Computed values

| Compound | Space group | Case | Theory | Remark | Result |
|---|---|---|---|---|---|
| La<sub>3</sub>AuCl<sub>3</sub>(110) slab | I4<sub>1</sub>32 | - | r2SCAN | on the LaCl2 side of (110), next to La | E<sub>a</sub>(CH<sub>4</sub>* dissociation, r2SCAN) 0.58 eV; activation barrier E<sub>a</sub> for dissociative adsorption of CH<sub>4</sub>(g) calculated with the r2SCAN functional 0.397 eV; E<sub>ads</sub>(dissociated CH<sub>4</sub>, adjacent fragments, r2SCAN) -1.06 eV; r2SCAN transition-state energy for CH<sub>4</sub> dissociation 0.40 eV |
| Sr<sub>3</sub>MgAu<sub>3</sub>(20-1) slab | C2/m | - | r2SCAN | on (20−1), C next to Sr, H to Au and Sr | E<sub>a</sub>(CH<sub>4</sub>* dissociation, r2SCAN) 1.33 eV; activation barrier E<sub>a</sub> for dissociative adsorption of CH<sub>4</sub>(g) calculated with the r2SCAN functional 1.206 eV; r2SCAN transition-state energy for CH<sub>4</sub> dissociation 1.21 eV |
| CuCd<sub>2</sub>GaSe<sub>4</sub>(102) slab | I-42m | - | r2SCAN | on (102), C next to Ga, H to Se | E<sub>a</sub>(CH<sub>4</sub>* dissociation, r2SCAN) 1.71 eV; activation barrier E<sub>a</sub> for dissociative adsorption of CH<sub>4</sub>(g) calculated with the r2SCAN functional 1.59 eV; E<sub>ads</sub>(dissociated CH<sub>4</sub>, adjacent fragments, r2SCAN) 0.48 eV; r2SCAN transition-state energy for CH<sub>4</sub> dissociation 1.59 eV |
| fergusonite GdNbO<sub>4</sub>(010) slab | - | - | r2SCAN | on (010), C next to Gd, H to O | E<sub>a</sub>(CH<sub>4</sub>* dissociation, r2SCAN) 2.11 eV; activation barrier E<sub>a</sub> for dissociative adsorption of CH<sub>4</sub>(g) calculated with the r2SCAN functional 1.992 eV; E<sub>ads</sub>(dissociated CH<sub>4</sub>, adjacent fragments, r2SCAN) 1.98 eV; r2SCAN transition-state energy for CH<sub>4</sub> dissociation 1.99 eV |
| LaTaSi | P4/nmm | (001) surface | r2SCAN | on (001), C next to La, H to La and Si | E<sub>a</sub>(CH<sub>4</sub>* dissociation, r2SCAN) 1.02 eV; activation barrier E<sub>a</sub> for dissociative adsorption of CH<sub>4</sub>(g) calculated with the r2SCAN functional 0.902 eV; E<sub>ads</sub>(dissociated CH<sub>4</sub>, adjacent fragments, r2SCAN) 0.16 eV; r2SCAN transition-state energy for CH<sub>4</sub> dissociation 0.90 eV |
| LiAcN | P4/nmm | (110) surface | r2SCAN | on (110), C next to Ac, H to Ac and N | E<sub>a</sub>(CH<sub>4</sub>* dissociation, r2SCAN) 0.88 eV; activation barrier E<sub>a</sub> for dissociative adsorption of CH<sub>4</sub>(g) calculated with the r2SCAN functional 0.761 eV; r2SCAN transition-state energy for CH<sub>4</sub> dissociation 0.76 eV |
| La<sub>4</sub>Pt<sub>3</sub>Ga(001) slab | Pmm2 | - | r2SCAN | on the first side of (001), C next to La, H to La and Pt | E<sub>a</sub>(CH<sub>4</sub>* dissociation, r2SCAN) 0.91 eV; activation barrier E<sub>a</sub> for dissociative adsorption of CH<sub>4</sub>(g) calculated with the r2SCAN functional 0.757 eV; E<sub>ads</sub>(dissociated CH<sub>4</sub>, adjacent fragments, r2SCAN) -0.04 eV; r2SCAN transition-state energy for CH<sub>4</sub> dissociation 0.76 eV |
| La3CuGe3 | Imm2 | (001) surface | r2SCAN | on the first side of (001), C next to La, H to Ge and La | E<sub>a</sub>(CH<sub>4</sub>* dissociation, r2SCAN) 1.09 eV; activation barrier E<sub>a</sub> for dissociative adsorption of CH<sub>4</sub>(g) calculated with the r2SCAN functional 0.993 eV; E<sub>ads</sub>(dissociated CH<sub>4</sub>, adjacent fragments, r2SCAN) 0.36 eV; r2SCAN transition-state energy for CH<sub>4</sub> dissociation 0.99 eV |